Relaxed structures from a DFT study of these cases:
- a 2-atom Re cluster on monolayer h-BN
- a single Re adatom on monolayer h-BN
- a 3-atom Re cluster on monolayer h-BN
- a 4-atom Re cluster on monolayer h-BN
- a 5-atom Re cluster on monolayer h-BN
- a 6-atom Re cluster on monolayer h-BN

They can include metastable forms and reference structures, such as a clean host or a free molecule. Learned potentials proposed many of the starting structures, and made any amorphous part.

A slab (B25N25Re, net moment 5 μB), relaxed in r2SCAN+rVV10:
51
Lattice="12.4975 0 0 6.2488 10.8232 0 0 0 18.5" pbc="T T F"
B 0.002 0.001 1.968
B 2.5 -0.001 1.996
B 4.999 -0.001 2.01
B 7.498 0 2.001
B 9.996 0.001 1.972
N 1.25 0.722 1.982
N 3.749 0.721 2.007
N 6.249 0.721 2.009
N 8.748 0.722 1.988
N 11.248 0.722 1.966
B 1.25 2.165 1.997
B 3.749 2.164 2.009
B 6.249 2.165 2.01
B 8.749 2.165 2
B 11.248 2.167 1.99
N 2.5 2.886 2.007
N 4.999 2.886 2.012
N 7.499 2.886 2.009
N 9.998 2.887 2
N 12.498 2.887 1.999
B 2.499 4.33 2.01
B 4.999 4.329 2.01
B 7.499 4.329 2.01
B 9.998 4.33 2.01
B 12.497 4.33 2.009
N 3.749 5.05 2.008
N 6.249 5.051 2.008
N 8.749 5.051 2.011
N 11.248 5.051 2.012
N 13.747 5.051 2.011
B 3.748 6.493 2.001
B 6.249 6.493 1.999
B 8.748 6.494 2.009
B 11.248 6.494 2.014
B 13.747 6.494 2.011
N 4.999 7.214 1.987
N 7.499 7.216 1.998
N 9.998 7.215 2.011
N 12.498 7.215 2.013
N 14.997 7.216 2.003
B 4.998 8.656 1.972
B 7.5 8.658 1.988
B 9.998 8.658 2.009
B 12.498 8.658 2.011
B 14.996 8.658 1.995
N 6.248 9.38 1.965
N 8.748 9.379 1.998
N 11.248 9.38 2.012
N 13.747 9.38 2.003
N 16.247 9.38 1.97
Re 17.612 10.131 5.241

A slab (B25N25Re, net moment 5 μB), relaxed in r2SCAN+rVV10:
51
Lattice="12.4975 0 0 6.2488 10.8232 0 0 0 18.5" pbc="T T F"
B -0.001 -0.001 2.007
B 2.499 0 2
B 4.999 0 1.999
B 7.5 0 2.006
B 9.998 0 2.009
N 1.249 0.721 2
N 3.749 0.721 1.989
N 6.249 0.721 1.999
N 8.749 0.722 2.007
N 11.248 0.722 2.008
B 3.749 2.163 1.977
B 6.25 2.163 1.992
B 8.748 2.165 2.006
B 11.247 2.164 2.006
B 13.745 2.163 1.993
N 2.499 2.886 1.976
N 4.999 2.886 1.975
N 7.498 2.886 1.999
N 9.998 2.887 2.007
N 12.497 2.886 2
B 5.001 4.33 1.979
B 7.5 4.329 2
B 9.998 4.33 2.007
B 12.497 4.329 2
B 14.995 4.33 1.979
N 3.749 5.051 1.978
N 6.249 5.051 1.992
N 8.748 5.051 2.006
N 11.248 5.051 2.006
N 13.747 5.051 1.991
B 3.749 6.495 1.995
B 6.249 6.494 2.001
B 8.748 6.495 2.008
B 11.248 6.494 2.007
B 13.748 6.494 2.001
N 4.999 7.215 2.001
N 7.498 7.215 2.007
N 9.998 7.216 2.009
N 12.498 7.215 2.006
N 14.997 7.215 2.001
B 4.999 8.659 2.007
B 7.499 8.658 2.008
B 9.998 8.659 2.008
B 12.498 8.658 2.008
B 14.997 8.659 2.007
N 6.249 9.38 2.008
N 8.748 9.38 2.006
N 11.248 9.38 2.006
N 13.747 9.38 2.007
N 16.247 9.38 2.008
Re 3.741 3.508 5.24

A slab (B25N25Re, net moment 5 μB), relaxed in PBEsol:
51
Lattice="12.5185 0 0 6.2592 10.8413 0 0 0 18.5311" pbc="T T F"
B 0 0 2.008
B 2.504 -0.001 2.003
B 5.008 -0.001 2.003
B 7.511 0 2.007
B 10.015 0 2.01
N 1.252 0.723 2.002
N 3.756 0.722 1.996
N 6.259 0.723 2.001
N 8.763 0.722 2.008
N 11.267 0.723 2.009
B 1.25 2.167 1.997
B 3.756 2.167 1.99
B 6.261 2.168 1.996
B 8.763 2.167 2.007
B 11.267 2.168 2.008
N 2.503 2.891 1.984
N 5.008 2.891 1.984
N 7.512 2.891 2.002
N 10.015 2.89 2.009
N 12.519 2.891 2.002
B 5.008 4.338 1.991
B 7.511 4.336 2.003
B 10.015 4.336 2.009
B 12.518 4.337 2.003
B 15.021 4.338 1.991
N 3.756 5.061 1.986
N 6.259 5.06 1.998
N 8.763 5.058 2.008
N 11.267 5.059 2.008
N 13.771 5.06 1.997
B 6.259 6.506 2.004
B 8.763 6.504 2.01
B 11.267 6.505 2.009
B 13.77 6.505 2.004
B 16.274 6.507 1.998
N 5.007 7.228 2.003
N 7.511 7.228 2.009
N 10.014 7.227 2.011
N 12.518 7.228 2.009
N 15.022 7.228 2.003
B 5.007 8.674 2.009
B 7.511 8.673 2.01
B 10.015 8.672 2.01
B 12.519 8.674 2.009
B 15.022 8.673 2.008
N 6.259 9.396 2.01
N 8.763 9.396 2.009
N 11.266 9.396 2.008
N 13.771 9.396 2.009
N 16.274 9.396 2.01
Re 3.748 3.522 5.197

A slab (B25N25Re, net moment 5 μB), relaxed in rev-vdW-DF2:
51
Lattice="12.5465 0 0 6.2732 10.8656 0 0 0 18.5725" pbc="T T F"
B -0.001 -0.001 2.015
B 2.509 0 2.008
B 5.019 0 2.007
B 7.529 0 2.014
B 10.037 0 2.017
N 1.254 0.724 2.008
N 3.764 0.724 1.997
N 6.274 0.724 2.007
N 8.783 0.725 2.015
N 11.292 0.724 2.016
B 3.764 2.171 1.985
B 6.275 2.172 2
B 8.783 2.173 2.014
B 11.291 2.173 2.014
B 13.799 2.172 2.001
N 2.509 2.897 1.984
N 5.019 2.897 1.983
N 7.527 2.897 2.007
N 10.037 2.898 2.015
N 12.546 2.897 2.008
B 5.02 4.347 1.987
B 7.529 4.346 2.008
B 10.037 4.347 2.015
B 12.546 4.346 2.008
B 15.054 4.347 1.987
N 3.764 5.07 1.986
N 6.274 5.07 2
N 8.783 5.071 2.013
N 11.292 5.071 2.013
N 13.801 5.071 1.999
B 3.764 6.521 2.002
B 6.273 6.519 2.009
B 8.783 6.52 2.015
B 11.292 6.52 2.015
B 13.801 6.52 2.008
N 5.019 7.243 2.009
N 7.528 7.244 2.014
N 10.037 7.244 2.017
N 12.547 7.243 2.014
N 15.056 7.244 2.009
B 5.019 8.693 2.015
B 7.528 8.692 2.016
B 10.037 8.693 2.015
B 12.547 8.692 2.015
B 15.056 8.693 2.015
N 6.274 9.416 2.016
N 8.783 9.417 2.014
N 11.292 9.417 2.014
N 13.801 9.417 2.015
N 16.311 9.416 2.016
Re 3.755 3.522 5.26

A slab (B25N25Re2, net moment 2 μB), relaxed in r2SCAN+rVV10:
52
Lattice="12.4975 0 0 6.2488 10.8232 0 0 0 18.5" pbc="T T F"
B 7.498 -0.001 1.999
N 1.249 0.719 1.985
N 3.752 0.712 2.03
N 6.25 0.721 2.007
N 8.749 0.722 1.987
N 11.248 0.722 1.977
B 6.25 2.165 1.992
B 8.747 2.164 1.982
B 11.242 2.163 1.984
B 13.727 2.152 1.996
N 5.005 2.887 1.995
N 7.501 2.887 1.977
N 9.998 2.886 1.982
N 12.496 2.887 1.995
B 5 4.331 1.987
B 7.499 4.329 1.972
B 9.997 4.33 1.985
B 12.496 4.338 2.016
N 3.755 5.058 1.994
N 6.251 5.052 1.966
N 8.749 5.051 1.978
N 11.246 5.052 1.998
N 13.74 5.058 2.045
B 3.751 6.495 1.99
B 6.249 6.495 1.969
B 8.749 6.494 1.982
B 11.247 6.496 2.001
B 13.745 6.499 2.022
N 5.001 7.218 1.972
N 7.499 7.216 1.975
N 9.998 7.215 1.993
N 12.496 7.217 2.005
N 14.997 7.217 2.008
B 4.998 8.658 1.977
B 7.499 8.657 1.98
B 9.999 8.657 1.997
B 12.498 8.659 2.003
B 14.996 8.658 1.999
N 6.249 9.38 1.975
N 8.748 9.378 1.991
N 11.248 9.378 2.001
N 13.748 9.38 2.001
N 16.247 9.381 1.984
B 8.754 10.817 2.006
B 11.251 10.819 2.015
B 16.244 10.822 1.983
B 18.742 10.819 1.978
B 3.768 2.151 2.117
N 2.494 2.882 2.105
B 14.997 4.353 2.143
Re 2.535 2.98 4.378
Re 4.14 3.801 5.429

A slab (B25N25Re2, net moment 2 μB), relaxed in r2SCAN+rVV10:
52
Lattice="12.4975 0 0 6.2488 10.8232 0 0 0 18.5" pbc="T T F"
N 9.998 2.888 1.948
B 9.998 4.328 1.948
N 9.998 7.198 1.932
B 7.508 0.005 2.003
B 9.998 0 1.988
B 12.489 0.005 1.993
N 1.222 0.735 1.979
N 3.75 0.721 2.01
N 6.277 0.736 1.992
N 8.755 0.723 1.977
N 11.242 0.723 1.971
B 3.749 2.18 2.028
B 6.259 2.167 1.991
B 8.751 2.166 1.961
B 11.245 2.166 1.956
B 13.737 2.167 1.98
N 2.498 2.886 2.008
N 5.001 2.886 2.015
N 7.504 2.891 1.966
N 12.493 2.891 1.958
B 2.499 4.329 2.009
B 4.999 4.33 2.011
B 7.499 4.329 1.972
B 12.497 4.329 1.969
N 8.748 5.048 1.954
N 11.249 5.048 1.954
N 3.749 5.05 2.02
N 6.248 5.05 1.996
N 13.748 5.05 1.994
B 3.749 6.493 2.027
B 6.246 6.492 2.008
B 8.746 6.486 1.96
B 11.25 6.486 1.962
B 13.75 6.492 2.01
N 4.998 7.215 2.027
N 7.498 7.212 1.999
N 12.498 7.213 2.003
N 14.997 7.215 2.029
B 7.487 8.65 2.036
B 9.998 8.632 1.965
B 4.998 8.658 2.025
B 12.509 8.65 2.043
B 14.998 8.658 2.028
N 6.248 9.38 2.028
N 8.753 9.37 2.037
N 11.243 9.37 2.043
N 13.748 9.38 2.035
N 16.247 9.379 2.014
B 2.464 0.02 2.114
B 5.034 0.021 2.121
Re 9.991 10.313 3.935
Re 3.715 0.35 5.888

A slab (B25N25Re2, net moment 2 μB), relaxed in r2SCAN+rVV10:
52
Lattice="12.4975 0 0 6.2488 10.8232 0 0 0 18.5" pbc="T T F"
N 7.513 7.224 1.936
B 9.999 8.659 1.948
N 11.247 9.38 1.948
B 0.001 0.004 2.011
B 2.5 -0.001 1.969
B 7.498 0 1.988
B 9.997 0.001 2.029
N 1.25 0.722 1.994
N 3.748 0.715 1.958
N 6.25 0.716 1.971
N 8.749 0.722 2.016
N 11.248 0.722 2.031
B 1.25 2.164 2.008
B 3.752 2.154 1.979
B 6.248 2.155 1.993
B 8.749 2.164 2.027
B 11.248 2.164 2.028
N 2.501 2.885 2.006
N 5.001 2.856 1.976
N 7.499 2.886 2.03
N 9.999 2.886 2.03
N 12.498 2.886 2.02
B 7.512 4.324 2.038
B 10.002 4.328 2.011
B 12.497 4.329 2.011
B 14.983 4.322 2.025
N 3.749 5.052 2.007
N 6.256 5.059 2.037
N 8.752 5.051 2.003
N 11.249 5.051 1.996
N 13.746 5.053 2.011
B 6.271 6.507 1.966
B 8.756 6.496 1.963
B 11.247 6.494 1.972
B 13.74 6.502 1.987
N 5.01 7.216 2.043
N 10 7.216 1.956
N 12.491 7.218 1.964
N 14.971 7.232 1.988
B 7.504 8.664 1.964
B 12.495 8.66 1.96
B 14.988 8.663 2.001
B 17.499 8.672 2.043
N 6.251 9.383 2.006
N 8.75 9.381 1.955
N 13.743 9.384 1.975
N 16.247 9.38 2.036
B 11.248 10.821 1.956
B 4.998 4.289 2.112
B 16.211 6.514 2.121
Re 4.807 5.654 3.939
Re 4.047 5.183 5.876

A slab (B25N25Re2, net moment 2 μB), relaxed in r2SCAN+rVV10:
52
Lattice="12.4975 0 0 6.2488 10.8232 0 0 0 18.5" pbc="T T F"
N 12.483 2.894 1.932
B 9.997 4.33 1.949
N 8.75 5.05 1.95
B 7.499 0 2.014
N 1.243 0.73 2.031
N 3.749 0.722 2.012
N 6.25 0.723 2.019
N 8.748 0.722 1.999
N 11.244 0.722 1.998
B 6.257 2.172 1.998
B 8.749 2.165 1.976
B 11.24 2.167 1.96
B 13.725 2.178 1.962
N 2.49 2.888 2.044
N 5.025 2.903 2.003
N 7.505 2.888 1.973
N 9.996 2.887 1.956
B 5.009 4.334 2.011
B 7.501 4.331 1.966
B 12.492 4.335 1.963
B 14.995 4.344 2.044
N 3.75 5.052 2.04
N 6.253 5.055 1.983
N 11.246 5.052 1.954
N 13.745 5.053 2.004
B 3.75 6.495 2.03
B 6.25 6.494 1.989
B 8.748 6.491 1.954
B 11.247 6.493 1.966
B 13.746 6.497 2.009
N 4.999 7.216 2.016
N 7.497 7.209 1.967
N 10 7.209 1.953
N 12.497 7.216 1.991
N 14.996 7.216 2.029
B 7.499 8.648 1.985
B 9.995 8.648 1.974
B 4.998 8.658 2.023
B 12.497 8.658 2.007
B 14.996 8.659 2.027
N 8.746 9.35 1.968
N 6.248 9.379 2.022
N 11.247 9.379 2.004
N 13.747 9.38 2.021
N 16.246 9.38 2.028
B 11.262 10.815 2.028
B 16.243 10.822 2.009
B 18.732 10.817 2.03
B 3.784 2.184 2.124
B 8.748 10.782 2.109
Re 2.67 1.319 3.935
Re 3.364 0.843 5.894

A slab (B25N25Re2), relaxed in r2SCAN+rVV10:
52
Lattice="12.4975 0 0 6.2488 10.8232 0 0 0 18.5" pbc="T T F"
B 7.498 0.002 1.906
B 9.995 0.008 1.947
N 6.25 0.716 1.932
N 8.748 0.722 1.918
B 8.745 2.166 1.933
N 9.999 2.886 1.929
B 9.995 4.331 1.934
B 12.489 4.328 1.948
N 11.248 5.051 1.919
B 11.246 6.494 1.907
B 13.738 6.496 1.923
N 10.004 7.218 1.932
N 12.496 7.216 1.886
N 14.986 7.221 1.939
B 10.001 8.658 1.94
B 12.496 8.659 1.888
B 14.991 8.666 1.922
N 11.249 9.379 1.908
N 13.746 9.381 1.885
B 11.249 10.821 1.94
B 12.498 0.004 2.022
N 1.249 0.722 2.017
N 3.749 0.717 1.982
N 11.248 0.722 1.977
B 6.25 2.158 2.004
B 11.245 2.167 1.957
B 13.744 2.163 2.023
N 7.5 2.88 1.966
N 12.497 2.886 1.978
B 7.5 4.328 1.985
N 6.269 5.039 2.048
N 8.755 5.053 1.966
N 13.74 5.051 1.962
B 8.754 6.496 2.004
N 8.752 9.382 1.981
N 16.243 9.386 1.96
B 8.75 10.822 1.991
B 3.759 2.157 2.06
N 2.498 2.884 2.079
N 5.002 2.861 2.121
B 14.974 4.322 2.056
B 16.219 6.51 2.089
N 7.521 7.226 2.12
B 7.51 8.654 2.059
B 17.491 8.682 2.056
N 6.25 9.383 2.078
N 3.726 5.057 2.183
N 4.982 7.232 2.183
B 5.038 4.317 2.326
B 6.278 6.466 2.326
Re 4.306 4.954 4.415
Re 5.363 6.783 4.416

A slab (B25N25Re2, net moment 2 μB), relaxed in r2SCAN+rVV10:
52
Lattice="12.4975 0 0 6.2488 10.8232 0 0 0 18.5" pbc="T T F"
N 11.233 5.059 1.934
B 8.747 6.494 1.947
N 7.5 7.215 1.946
B 4.999 -0.001 2.01
B 7.498 0 2.027
B 9.997 -0.001 2.026
N 1.248 0.691 1.984
N 3.748 0.72 2.011
N 6.248 0.722 2.021
N 8.747 0.722 2.029
N 11.247 0.721 2.032
B 3.763 2.157 2.028
B 6.249 2.165 2.012
B 8.745 2.163 2.011
B 11.234 2.159 2.041
N 2.499 2.886 2.011
N 5 2.888 2.014
N 7.498 2.886 1.996
N 9.995 2.887 2.004
N 12.491 2.895 2.043
B 5.006 4.337 1.986
B 7.499 4.33 1.971
B 9.991 4.331 1.963
B 12.475 4.342 1.967
N 3.775 5.068 1.984
N 6.255 5.053 1.963
N 8.746 5.051 1.954
N 13.736 5.052 2.043
B 3.758 6.499 1.997
B 6.251 6.495 1.958
B 11.242 6.499 1.961
B 13.745 6.508 2.039
N 5.004 7.22 1.972
N 9.996 7.217 1.953
N 12.495 7.218 2
N 14.997 7.216 2.031
B 5 8.658 1.987
B 7.498 8.656 1.957
B 9.998 8.658 1.969
B 12.497 8.662 2.008
B 14.997 8.66 2.025
N 6.247 9.374 1.973
N 8.75 9.373 1.961
N 11.248 9.381 1.993
N 13.747 9.381 2.027
N 16.246 9.38 2.014
B 6.249 10.813 1.998
B 8.745 10.813 1.984
B 1.251 2.124 2.117
B 2.535 4.349 2.118
Re 13.949 3.495 3.946
Re 2.234 3.053 5.878

A slab (B25N25Re2, net moment 2 μB), relaxed in r2SCAN+rVV10:
52
Lattice="12.4975 0 0 6.2488 10.8232 0 0 0 18.5" pbc="T T F"
N 7.514 2.895 1.93
N 12.491 2.888 1.95
B -0.001 0 2.001
N 1.249 0.723 1.996
N 3.75 0.721 2.005
N 6.256 0.73 2.04
N 8.752 0.722 1.999
N 11.248 0.721 1.984
B 6.273 2.178 1.962
B 8.756 2.167 1.959
B 11.247 2.165 1.961
B 13.74 2.173 1.968
N 2.473 2.904 1.964
N 5.01 2.887 2.03
N 10 2.887 1.951
B 5.001 4.344 2.034
B 7.504 4.335 1.963
B 9.999 4.33 1.951
B 12.495 4.331 1.955
B 14.987 4.334 1.988
N 11.246 5.05 1.954
N 3.749 5.051 2.027
N 6.251 5.053 2.002
N 8.75 5.052 1.962
N 13.742 5.056 1.971
B 3.749 6.495 2.028
B 6.25 6.498 2.014
B 8.748 6.493 1.981
B 11.248 6.491 1.971
B 13.747 6.494 1.994
N 5 7.216 2.033
N 7.499 7.216 2.003
N 9.996 7.208 1.978
N 12.499 7.209 1.987
N 14.998 7.216 2.021
B 10.001 8.648 1.999
B 12.497 8.648 2.012
B 5 8.659 2.028
B 7.499 8.658 2.014
B 14.998 8.658 2.032
N 11.25 9.349 2
N 6.25 9.38 2.019
N 8.75 9.378 2.017
N 13.748 9.38 2.041
N 16.248 9.38 2.029
B 8.734 10.815 2.022
B 13.761 10.818 2.042
B 16.25 10.822 2.006
B 3.712 2.185 2.105
B 11.247 10.783 2.12
Re 4.796 1.364 3.926
Re 4.021 1.009 5.881

A slab (B25N25Re2, net moment 2 μB), relaxed in r2SCAN+rVV10:
52
Lattice="12.4975 0 0 6.2488 10.8232 0 0 0 18.5" pbc="T T F"
N 8.763 0.73 1.92
N 11.25 0.722 1.949
B 11.249 2.165 1.945
N 10 2.888 1.95
N 12.496 2.885 1.949
B 0 0.001 1.971
B 2.492 0.008 1.993
B 7.522 0.013 1.954
B 10.006 0.002 1.952
N 1.243 0.723 1.967
N 3.723 0.738 1.992
N 6.26 0.723 2.034
B 3.74 2.169 2.001
B 6.251 2.179 2.034
B 8.754 2.17 1.953
B 13.745 2.166 1.962
N 2.495 2.89 1.977
N 4.999 2.887 2.031
N 7.501 2.889 1.995
B 2.499 4.329 1.989
B 4.999 4.33 2.025
B 7.499 4.333 2.007
B 9.998 4.329 1.971
B 12.498 4.327 1.962
N 11.246 5.044 1.967
N 13.749 5.045 1.976
N 3.75 5.051 2.014
N 6.249 5.051 2.028
N 8.749 5.051 1.996
B 3.75 6.493 2.024
B 6.249 6.494 2.027
B 8.748 6.493 2.016
B 11.251 6.483 1.992
B 13.747 6.483 1.999
N 5 7.215 2.026
N 7.499 7.216 2.026
N 9.999 7.214 2.021
N 12.499 7.185 1.99
N 14.998 7.215 2.029
B 5.003 8.658 2.006
B 7.498 8.659 2.016
B 9.984 8.65 2.037
B 15.011 8.653 2.032
N 6.249 9.38 1.995
N 8.747 9.382 2.022
N 11.248 9.38 2.018
N 13.754 9.389 2.033
N 16.25 9.381 1.993
B 4.964 0.02 2.119
B 12.497 8.618 2.117
Re 12.337 10.008 3.93
Re 11.657 9.615 5.915

A slab (B25N25Re2), relaxed in PBEsol:
52
Lattice="12.5185 0 0 6.2592 10.8413 0 0 0 18.5311" pbc="T T F"
B 7.51 0.002 1.907
B 10.012 0.008 1.946
N 6.26 0.717 1.936
N 8.763 0.723 1.917
B 8.76 2.17 1.931
N 10.015 2.891 1.925
B 10.012 4.338 1.931
B 12.51 4.335 1.946
N 11.267 5.059 1.917
B 11.265 6.505 1.907
B 13.761 6.507 1.927
N 10.02 7.23 1.936
N 12.517 7.228 1.888
N 15.011 7.234 1.947
B 10.017 8.673 1.943
B 12.517 8.674 1.89
B 15.016 8.68 1.927
N 11.268 9.395 1.911
N 13.769 9.397 1.888
B 11.268 10.839 1.944
B 12.518 0.004 2.02
N 1.252 0.723 2.015
N 3.756 0.719 1.986
N 11.267 0.723 1.974
B 6.26 2.162 2.011
B 11.264 2.17 1.952
B 13.767 2.166 2.02
N 7.513 2.884 1.968
N 12.518 2.891 1.974
B 7.513 4.335 1.99
N 8.77 5.061 1.968
N 13.764 5.06 1.965
B 8.769 6.507 2.011
N 8.766 9.398 1.985
N 16.27 9.401 1.965
B 8.765 10.84 1.992
B 3.765 2.161 2.067
N 2.502 2.889 2.08
N 5.01 2.867 2.135
B 14.999 4.33 2.063
N 6.281 5.047 2.062
B 16.245 6.522 2.102
N 7.534 7.237 2.135
B 7.523 8.668 2.067
B 17.52 8.696 2.063
N 6.26 9.398 2.08
N 3.734 5.066 2.192
N 4.991 7.243 2.192
B 5.045 4.326 2.337
B 6.287 6.477 2.337
Re 4.335 4.977 4.411
Re 5.371 6.768 4.411

A slab (B25N25Re2), relaxed in rev-vdW-DF2:
52
Lattice="12.5465 0 0 6.2732 10.8656 0 0 0 18.5725" pbc="T T F"
B 7.527 0.001 1.921
N 6.274 0.719 1.947
N 8.782 0.724 1.931
B 8.78 2.175 1.942
N 10.038 2.897 1.939
B 10.034 4.348 1.943
N 11.292 5.071 1.932
B 11.291 6.519 1.921
B 13.793 6.521 1.933
N 10.043 7.246 1.947
N 12.545 7.244 1.902
N 15.046 7.25 1.944
B 12.545 8.693 1.905
B 15.05 8.699 1.932
N 11.293 9.416 1.926
N 13.8 9.418 1.902
B 2.511 -0.001 2.002
B 10.035 0.007 1.958
B 12.546 0.003 2.029
N 1.254 0.724 2.026
N 3.764 0.72 1.995
N 11.292 0.725 1.987
B 6.274 2.167 2.011
B 11.289 2.175 1.967
B 13.798 2.171 2.03
N 7.529 2.892 1.971
N 12.546 2.897 1.987
B 7.529 4.346 1.984
B 12.539 4.345 1.959
N 6.292 5.059 2.04
N 8.788 5.072 1.971
N 13.795 5.071 1.973
B 8.788 6.522 2.011
B 10.04 8.692 1.955
N 8.786 9.419 1.994
N 16.307 9.422 1.971
B 11.293 10.863 1.955
B 3.773 2.166 2.066
N 2.508 2.896 2.083
N 5.021 2.875 2.125
B 15.035 4.341 2.063
B 16.284 6.535 2.083
N 7.549 7.253 2.125
B 7.538 8.688 2.066
B 17.56 8.713 2.062
N 6.274 9.419 2.081
N 3.743 5.079 2.185
N 5.001 7.258 2.183
B 5.054 4.338 2.313
B 6.298 6.492 2.315
Re 4.399 4.951 4.459
Re 5.43 6.751 4.457

A slab (B25N25Re2, net moment 2 μB), relaxed in PBEsol:
52
Lattice="12.5185 0 0 6.2592 10.8413 0 0 0 18.5311" pbc="T T F"
B 7.511 0 2.018
N 1.252 0.691 1.979
N 3.757 0.72 2.008
N 6.26 0.722 2.014
N 8.763 0.723 2.019
N 11.266 0.72 2.017
B 3.774 2.158 2.033
B 6.262 2.167 2.007
B 8.76 2.167 2.014
B 11.249 2.158 2.046
N 2.509 2.888 2.033
N 5.011 2.892 2.008
N 7.511 2.891 1.998
N 10.012 2.892 2.025
N 12.514 2.889 2.044
B 5.017 4.343 1.984
B 7.511 4.337 1.979
B 10.005 4.343 2.001
N 3.783 5.075 1.979
N 6.265 5.061 1.964
N 8.757 5.062 1.975
N 11.239 5.075 2
N 13.77 5.064 2.044
B 3.766 6.511 1.987
B 6.262 6.506 1.957
B 8.76 6.506 1.965
B 11.256 6.511 2.001
B 13.771 6.525 2.046
N 5.012 7.232 1.964
N 7.511 7.228 1.952
N 10.01 7.232 1.974
N 12.516 7.23 2.024
N 15.024 7.23 2.017
B 5.008 8.673 1.975
B 7.511 8.67 1.957
B 10.014 8.673 1.978
B 12.518 8.676 2.014
B 15.023 8.676 2.011
N 6.258 9.39 1.965
N 8.764 9.389 1.964
N 11.267 9.396 1.998
N 13.771 9.396 2.019
N 16.274 9.396 1.996
B 6.26 10.83 1.987
B 8.763 10.83 1.984
B 11.269 10.839 2.007
B 16.272 10.839 2.012
B 1.252 2.128 2.071
B 2.539 4.357 2.071
B 12.483 4.357 2.081
Re 13.777 3.61 3.842
Re 13.789 3.601 5.948

A slab (B25N25Re2, net moment 2 μB), relaxed in rev-vdW-DF2:
52
Lattice="12.5465 0 0 6.2732 10.8656 0 0 0 18.5725" pbc="T T F"
B 7.528 0 2.033
N 1.255 0.695 1.973
N 3.765 0.722 2.015
N 6.274 0.724 2.029
N 8.782 0.724 2.032
N 11.291 0.722 2.02
B 3.781 2.163 2.032
B 6.276 2.172 2.02
B 8.78 2.172 2.025
B 11.275 2.164 2.039
N 2.513 2.896 2.022
N 5.021 2.898 2.015
N 7.528 2.897 2.011
N 10.035 2.898 2.025
N 12.544 2.895 2.027
B 7.528 4.347 1.992
B 2.542 4.365 2.05
B 5.028 4.352 1.988
B 10.028 4.352 1.999
N 3.789 5.085 1.974
N 6.279 5.073 1.978
N 8.777 5.072 1.985
N 11.266 5.085 1.986
N 13.802 5.074 2.028
B 3.773 6.524 1.99
B 6.275 6.521 1.972
B 8.78 6.521 1.978
B 11.282 6.524 1.999
B 13.801 6.538 2.04
N 5.023 7.248 1.977
N 7.528 7.244 1.969
N 10.033 7.248 1.985
N 12.545 7.246 2.026
N 15.057 7.246 2.02
B 5.019 8.692 1.989
B 7.528 8.69 1.972
B 10.037 8.692 1.992
B 12.546 8.695 2.025
B 15.056 8.695 2.022
N 6.272 9.411 1.977
N 8.784 9.411 1.978
N 11.292 9.417 2.012
N 13.801 9.417 2.032
N 16.31 9.417 2.009
B 6.274 10.855 1.99
B 8.782 10.854 1.988
B 11.294 10.864 2.02
B 16.309 10.864 2.022
B 1.255 2.135 2.051
B 12.514 4.365 2.06
Re 13.798 3.62 3.882
Re 13.78 3.619 5.992

A slab (B25N25Re3, net moment 1 μB), relaxed in r2SCAN+rVV10:
53
Lattice="12.4975 0 0 6.2488 10.8232 0 0 0 18.5" pbc="T T F"
N 11.274 5.036 1.611
N 8.749 5.039 1.711
B 8.733 6.503 1.72
N 10.009 7.221 1.716
B 10.028 4.329 1.757
B 12.515 4.319 1.788
B 11.263 6.468 1.758
N 7.492 7.219 1.775
B 11.255 2.162 1.942
N 12.504 2.882 1.884
N 13.754 5.048 1.884
B 6.235 6.492 1.886
B 13.754 6.489 1.943
N 4.991 7.222 1.905
B 7.494 8.671 1.889
B 17.489 8.663 1.917
N 6.239 9.384 1.906
B 9.995 0.002 2.02
B 12.497 0.002 1.964
N 1.248 0.722 2.013
N 11.245 0.723 1.982
B 1.256 2.161 1.984
N 2.505 2.883 2.041
N 10 2.888 1.954
B 2.506 4.325 1.984
N 3.748 5.052 2.012
N 6.232 5.067 2.021
B 16.245 6.494 1.963
N 12.497 7.213 1.956
N 14.994 7.217 1.981
B 14.994 8.66 2.02
N 8.726 9.386 2.027
N 16.24 9.384 1.984
N 8.747 0.723 2.107
B 8.746 2.163 2.102
B 5.001 4.337 2.091
B 12.498 8.662 2.104
N 13.746 9.38 2.108
B 8.743 10.817 2.094
B 7.496 0.001 2.178
N 3.747 0.717 2.219
B 3.754 2.162 2.168
N 5.002 2.891 2.217
B 7.503 4.371 2.191
B 9.964 8.633 2.196
N 6.25 0.721 2.276
B 6.252 2.17 2.272
N 7.513 2.891 2.252
N 11.25 9.365 2.255
B 11.245 10.817 2.273
Re 8.975 4.763 3.922
Re 10.355 7.155 3.929
Re 8.5 6.629 4.99

A slab (B25N25Re3, net moment 1 μB), relaxed in r2SCAN+rVV10:
53
Lattice="12.4975 0 0 6.2488 10.8232 0 0 0 18.5" pbc="T T F"
B 0.011 0.003 1.942
B 2.503 0.002 1.945
N 1.255 0.727 1.943
B 7.507 8.665 1.943
N 6.277 9.395 1.881
N 8.756 9.382 1.944
N 13.73 9.389 1.944
B 4.999 0.001 1.974
B 7.493 0.004 1.996
B 9.998 0.014 2.042
N 3.752 0.723 1.961
N 6.247 0.725 1.998
N 8.747 0.721 2.037
N 11.249 0.719 2.005
B 1.25 2.165 1.977
B 3.75 2.164 1.98
B 6.249 2.166 2.021
B 11.248 2.163 2.025
N 2.5 2.884 1.978
N 5 2.884 2.006
N 7.499 2.886 2.048
N 12.496 2.885 2.004
B 2.497 4.322 1.985
B 5 4.324 2.015
B 12.494 4.326 2.016
N 3.748 5.035 1.973
N 13.745 5.049 2.002
N 11.246 5.05 2.033
B 3.746 6.468 2
B 8.747 6.494 2.028
B 11.244 6.493 2.013
B 13.735 6.486 2.004
N 4.991 7.213 2.023
N 7.498 7.217 2.013
N 9.997 7.215 2.003
N 12.495 7.215 1.995
N 14.994 7.214 1.979
B 5.039 8.678 2.036
B 9.998 8.659 1.973
B 12.49 8.661 1.969
B 14.967 8.669 1.994
N 11.245 9.381 1.969
N 16.243 9.373 2.005
B 8.748 2.166 2.051
N 9.998 2.885 2.053
B 7.5 4.328 2.057
B 9.997 4.328 2.052
N 6.248 5.05 2.053
N 8.748 5.051 2.057
B 6.26 6.488 2.059
Re 16.418 8.11 3.925
Re 17.337 8.934 5.774
Re 15.197 9.018 6.114
